## β-Ga$_{2}$O$_{3}$ (space group C2/m), ($\mathrm{V_{Ga}}$–$\mathrm{H_{i}}$) defect complex, charge -1, spin 1/2, on the Ga site with 4 O at a mean 1.84 Å, about Cs symmetry, nucleus: Ga with 6 O at 1.92 to 2.09 Å, 1.98 Å from the atom with the most spin, mean of 2 alike
PBEsol on HSE06 geometries results
⁶⁹Ga quadrupole coupling constant: 10.8 MHz
net spin within the atom's Voronoi cell: -0.006 electrons